DFT results

We ran LAK on interstitial O in a stack of monoclinic HfO2(010) between TiN(001) electrodes (2.1 Å from the electrode's outer plane at interface 1, 9.4×10¹³ per cm²) (remark: one site in one model; the defect moves or rebonds away from this site; includes another atom's leaving its site; includes a wider rearrangement of the stack; only its sign was checked against measurements) and found that its electron barrier shift (positive for an increase in effective work function) is 0.62 eV.